## RuAl [Pm-3m], (210) surface, 16.0 Å slab, relaxed in the 1×1 cell, cut between atomic planes 0.67 Å apart, with Ru outermost on one side and Al on the other, on the side cut with Ru outermost, for the Ru atom 1.08 Å below the outermost atom
r²SCAN results
remark: r2SCAN probably overstates the clean faces' magnetism
out-of-plane displacement Δz from the bulk site (positive outward): 0.08 angstrom
displacement parallel to the surface from the ideal bulk site: 0.13 angstrom
Bader effective charge Q: -1.43 e
nearest Ru–Al separation: 2.583 angstrom
local magnetic moment: 0.72 μB

## cubic NiAl (nickel monoaluminide) [Pm-3m, #221], ledge along [011] on the (100) surface terminated by the Al layer, unreconstructed, one layer high, from the vicinal (6 -1 1) surface with terraces 12.2 Å wide, second lowest-energy edge termination in PBEsol at midway chemical potentials, whose least coordinated atom is Al with 6 neighbours, stoichiometric, for the Al atom with 10 neighbours within 2.98 Å
GGA-PBEsol results
displacement u_⊥ from the bulk lattice site (normal to the vicinal plane, positive outwards): 0.13 angstrom
average change from bulk in the lengths of bonds to neighboring atoms: 0.9 %